Mg2Cd3Se5 [I-4m2] by r2SCAN and r2SCAN+rVV10 (remark: signs depend on the cell's orientation) → ionic contribution to the electro-optic coefficient r51 0.59 pm/V, ionic contribution to the electro-optic coefficient r13 0.43 pm/V
Cs2Sn(NH2)6 [P-3] by r2SCAN+rVV10 → root-mean-square displacement of Cs along one axis at 298 K 0.158 Å, root-mean-square displacement of Sn along one axis at 298 K 0.124 Å, root-mean-square displacement of N along one axis at 298 K 0.143 Å, root-mean-square displacement of H along one axis at 298 K 0.207 Å
BaTbAgS3 [C2/m] by r2SCAN and r2SCAN+rVV10 → static dielectric constant 15.6
olivine Co2SiO4, 600 K by r2SCAN+U → lattice thermal conductivity (k_L) 3.1 W m-1 K-1, lattice contribution to thermal conductivity in the isotopically pure limit 3.2 W m-1 K-1, lattice thermal conductivity κ_L for 100 nm grains 2.7 W m-1 K-1, phonon thermal diffusivity D_ph 0.89 mm²/s, isochoric heat capacity Cv 3.52 MJ/(m³ K), anharmonic phonon line width in % of frequency (heat-capacity-weighted average) 4.5
β-Si3N4 by r²SCAN → vibrational free energy F_vib at T = 50 K 116 meV atom⁻¹, vibrational free energy F_vib at T = 100 K 116 meV atom⁻¹, vibrational free energy F_vib at T = 200 K 113 meV atom⁻¹, vibrational free energy F_vib at T = 298 K 107 meV atom⁻¹, vibrational free energy F_vib at T = 600 K 61 meV atom⁻¹, vibrational free energy F_vib at T = 1000 K -49 meV atom⁻¹
CuAsS2 [Pnma], 300 K by r2SCAN+rVV10 → median mean free path of heat carriers 40 nm, median speed of heat-carrying phonons 2.2 km s⁻¹, median relaxation time of heat-carrying phonons 17 ps
Mg3Nb6O11 [P-3m1] by r²SCAN (remark: By 300 K the gap moves by over half of itself, which is too much for a theory of second order) → 1D RMS atomic displacement (O, 0 K) 5.2 pm, 1D RMS atomic displacement (O, 300 K) 6.9 pm, 1D RMS atomic displacement (Mg, 0 K) 4.8 pm, 1D RMS atomic displacement (Mg, 300 K) 6.8 pm, 1D RMS atomic displacement (Nb, 0 K) 3.0 pm, 1D RMS atomic displacement (Nb, 300 K) 5.2 pm
AgB3O5 [Pna21], free holes by r2SCAN + SOC (remark: The holes are so heavy that they may hop rather than move in bands, which the calculation assumes) → Seebeck coefficient at 300 K and a carrier concentration of 1e+18 cm⁻³ 782 μV/K, Seebeck coefficient at 300 K and a carrier concentration of 1e+19 cm⁻³ 583 μV/K, Seebeck coefficient at 300 K and a carrier concentration of 1e+20 cm⁻³ 384 μV/K, Seebeck coefficient at 300 K and a carrier concentration of 1e+21 cm⁻³ 182 μV/K